Mg2Zn3SeS4 (space group I-4m2) / r2SCAN meta-GGA / calculated least direct gap: 2.96 eV